First-principles data

Task: estimate the DFT (PBEsol) result for PuCu2Si2 [I4/mmm, No. 139].
Answer: crystallographic density Dx 9.255 g cm⁻³, average nearest-neighbor distance ⟨dNN⟩ 2.484 Å, cell parameter a 3.945 Å, lattice constant c 9.852 Å and mean Cu-site bond distance (CN = 4) 2.359 Å

Q: What does DFT (PBEsol) give for Li2CdGeS4 [I-42m, No. 121] (remark: doubtful)?
A: The hole effective mass (harmonic mean over directions) is 1.722 m_e.

Q: What does DFT (PBEsol) give for Lu3O4At [P4/mmm]?
A: The volume is 17.0 Å³ per atom.

Q: What does hybrid DFT (HSE06) give for Zn5Ir6Al [Immm, No. 71] (-1% uniaxial strain parallel to [100])?
A: The computed E_gap is 0.00 eV.

Task: estimate the PBEsol+SOC result for Pd5Cu2Sb [I4/mmm].
Answer: density of states within about 0.2 eV of the Fermi energy 0.450 states/eV per atom

Task: estimate the DFT (r2SCAN) result for VTi2Si2C5 [P3m1, No. 156].
Answer: density of states within about 0.2 eV of the Fermi energy 0.366 states/eV per atom, degree of spin polarisation around EF 56.27 % and maximum local spin moment 0.497 μ_B

Q: What does r2SCAN+D3(BJ) give for V2Pt3S4Se6 [P3m1, No. 156] (under biaxial strain of -0.75% in the (0001) plane)?
A: The magnetic moment per atom is 0.15 μB/atom.

Q: What does vdW-DF3-opt2 give for La2Au6Zn [P-3m1]?
A: The formation energy is -0.64 eV atom⁻¹.

Task: estimate the DFT (r2SCAN) result for K2TeO4 [I4/mmm, No. 139] (constrained to the Rb2TeO4 lattice).
Answer: electron effective mass 0.61 m_e

Q: What does MACE-MPA-0 (machine-learned potential) give for CsK2Ag3C6 [C2/m, No. 12]?
A: The volume is 26.8 Å³ per atom.

Q: What does DFT (PBEsol) give for BaCdBiBr [P4/nmm] (remark: without LO-TO splitting)?
A: The highest phonon wavenumber at q = 0 (without LO–TO splitting) is 143 cm^-1.

Task: estimate the optB88-vdW result for ordered MnSe0.5Te0.5 [P3m1, No. 156] (remark: not the ground state).
Answer: volume 28.5 Å³ per atom